First-principles data

Crystal	Space group	Method	Energy of mixing from AlP and AlAs in the F-43m structure [meV/atom]
ordered AlAs$_{0.5}$P$_{0.5}$	P-4m2	revPBE+D3(BJ)	7.910